DFT results

crystal & symmetry & theory & remark & bulk/shear modulus ratio & P-wave velocity VP [km s⁻¹] & transverse elastic wave velocity vt [km s⁻¹] & mean sound velocity vm [km s⁻¹] & TD [K] & lower limit of lattice thermal conductivity [W/m-K] \\
\hline
Mo₂V₄O₁₃ & No. 1 & r2SCAN+U & - & 1.40 & 5.62 & 3.40 & 3.76 & 483 & 1.3 \\
MgZrCoRh & F-43m & r2SCAN meta-GGA & metallic, and in good metals electrons carry most of the heat & 2.19 & 5.34 & 2.85 & 3.18 & 379 & 0.98 \\
Zn₄Zr₅ & No. 193 & r2SCAN meta-GGA & metallic, and in good metals electrons carry most of the heat & 2.13 & 4.91 & 2.64 & 2.95 & 328 & 0.79 \\
IrYAs & No. 189 & r2SCAN meta-GGA & metallic, and in good metals electrons carry most of the heat & 2.38 & 4.71 & 2.44 & 2.74 & 309 & 0.77 \\
La2Pd4SnGe3 & P-4m2 & r2SCAN meta-GGA & metallic, and in good metals electrons carry most of the heat & 3.26 & 4.30 & 2.01 & 2.26 & 247 & 0.62 \\
Fe₉Nb₂Hf & No. 166 & r2SCAN meta-GGA & metallic, and in good metals electrons carry most of the heat & 1.78 & 5.77 & 3.27 & 3.63 & 454 & 1.2 \\
Zn₃LaAs₃ & No. 148 & r2SCAN meta-GGA & - & 1.76 & 4.36 & 2.48 & 2.76 & 290 & 0.65 \\
Al₂ZnAu₄Sc & No. 166 & r2SCAN meta-GGA & metallic, and in good metals electrons carry most of the heat & 3.98 & 3.65 & 1.58 & 1.79 & 207 & 0.57 \\
Cu₂GeTeS₂ & No. 44 & r2SCAN meta-GGA & - & 2.15 & 4.70 & 2.52 & 2.81 & 304 & 0.72 \\
Nb2FePdSn2 & I-42d & r2SCAN meta-GGA & - & 2.35 & 5.39 & 2.81 & 3.14 & 352 & 0.87 \\
RbAlP2S7 & C2 & r2SCAN+rVV10 & - & 1.70 & 4.19 & 2.41 & 2.67 & 277 & 0.61 \\
wurtzite MgTe & No. 186 & r2SCAN+rVV10 & - & 3.03 & 3.83 & 1.84 & 2.06 & 191 & 0.40 \\